{"formula": "gas-phase reaction Ba(OiPr)2 → Ba(OiPr) + OiPr", "xc": "PBE0-D3(BJ)", "reactant Ba-O distance to the leaving group [Å]": 2.253, "total WMBO to the leaving ligand": 0.33, "relaxed bond force constant k_relaxed for the bond that dissociates [N/m]": 175, "net Bader charge on the leaving group in the reactant [e]": -0.79, "electronic dissociation energy to unrelaxed fragments [kJ mol⁻¹]": 388}